Computed values

formula, space group, case, method, calculated band gap [eV]
KGaPo2(101) surface, "I4/mcm, no. 140", film 5.5 angstroms in thickness, HSE06 hybrid DFT, 2.1
Pd5SnSe2, "I4/mmm, no. 139", -, BEEF-vdW, 0.0